Calculated properties

crystal & space group & system & method & remark & result \\
\hline
CoV2O4 & Fd-3m & neutral O vacancy, 28-atom cell & r²SCAN & doubtful: the result may have an error that comes from the set-up or the analysis & net spin magnetisation per cell 24 μB \\
hexagonal Pd$_6$GeSi$_2$ & P$\bar{6}$2m, hexagonal & - & r²SCAN & - & a-axis lattice constant 6.546 angstrom; unit cell dimension c 3.519 angstrom; ρ 9.756 g/cm^3; average nearest-neighbor distance ⟨d$_{NN}$⟩ 2.477 angstrom; minimum distance between any two atoms 2.403 angstrom \\
Cd$_2$Th & - & (11$\bar{2}$0)-oriented film, about 8 Å thick, with Y for the outermost Th & GGA-PBEsol & - & computed band gap 0.00 eV \\
YPtGa & P-62m & (10-10) surface, 18.9 Å film & r²SCAN & - & electron work function 3.30 eV \\
CoNi2 & P-3m1 & (0001) surface, 18.0 Å film & vdW-DF & doubtful: it includes the strain energy of another functional's geometry & surface energy σ 1.87 J/m^2 \\
orthorhombic Al$_4$ZnPd & I222, orthorhombic & under -1.2% of biaxial strain in the (100) plane & GGA-PBE & - & D(E) averaged from about 0.4 eV below to about 0.4 eV above E$_F$ 0.349 states/eV per atom \\
orthorhombic SnHfO$_4$ & Cmmm, orthorhombic & - & r²SCAN & - & E$_{form}$ -2.89 eV/atom \\
2H-MoS2 & P63/mmc & neutral Mo vacancy, under +1% of biaxial strain in the (0001) plane, 24-atom cell, Mo-rich & GGA-PBEsol & doubtful: it includes the strain energy of another functional's geometry & defect formation enthalpy ΔH$_f$ 6.98 eV \\
orthorhombic ZnSn$_3$O$_4$ & Pmm2, orthorhombic & nanosheet, 2 layers & LDA & - & cleavage energy E$_{cl}$ 0.44 J/m^2 \\
tetragonal NiRu & P4/mmm, tetragonal & (1 0 1) slab, 6.4 Å film & SevenNet-0 (machine-learned potential) & - & surface energy σ 1.97 J/m^2 \\
monoclinic NbNiO$_4$ & P2/c, monoclinic & (0 0 1) slab, 7.5 Å film & optB88-vdW & - & largest local spin magnetic moment μ$_{spin}$ 0.773 μB \\
cubic nickel hydride & Fm$\bar{3}$m, cubic & - & GGA-PBEsol & doubtful & D(E) averaged from about 0.2 eV below to about 0.2 eV above E$_F$ 0.392 states/eV per atom \\